According to r2SCAN meta-GGA, the trigonal Mn3Ta (0001) surface (P3m1, No. 156) has a surface energy σ of 2.32 J/m2.

According to r²SCAN+rVV10, hexagonal yttrium fluorosulfide has an enthalpy of formation of -3.34 eV per atom.

At the r2SCAN meta-GGA level, orthorhombic SnHf2 (Pnma, No. 62) shows an RMS Fermi velocity v_F,rms of 2.52 10⁵ m/s, an a-axis plasma frequency of 1.87 eV, a plasma frequency along the b axis of 2.52 eV and an ω_p (E ∥ c) of 2.15 eV.

At the r2SCAN meta-GGA level, triclinic ordered Ga1.5Al0.5O3 (P-1, No. 2) shows an aa component of the lattice thermal conductivity tensor at room temperature (BTE with r2SCAN force constants) of 17.32 W m⁻¹ K⁻¹, a lattice thermal cond. κ_latt ∥ b (T = 300 K, r2SCAN, Boltzmann eq.) of 13.85 W m⁻¹ K⁻¹, a c-axis κ_lat at room temperature from first-principles Boltzmann transport (r²SCAN) of 16.81 W m⁻¹ K⁻¹, a phonon mean free path at 50% cumulative lattice thermal conductivity at room temperature (BTE, r2SCAN) of 100.6 nm, an isotopically pure average lattice thermal conductivity at room temperature (r2SCAN, BTE) of 15.85 W m⁻¹ K⁻¹ and a 4ph scattering rate Γ_4ph normalised by the total rate for heat-carrying modes at room temperature (BTE with r2SCAN force constants) of 3.5 %.